Calculated properties

Within DFT (PBEsol), a Cr atom occupying a W lattice site (Cr(W)) in WMo2 (P-3m1) (substituted fraction x = 1/9) is found to have a substitution energy of 0.3 eV.

The (100) surface of lautite (CuAsS) (Pnma) (11.3 Å film) was studied in DFT (r2SCAN), where its specific surface energy equals 0.5 J/m2.

rutile-type calcium bromide(001) (thickness t = 4.4 Å) was studied in DFT (PBE), where its electron affinity equals 2.6 eV.

TiVO4 (Cm) was studied in DFT (PBE), where its magnetic moment equals 0.2 μ_B/atom.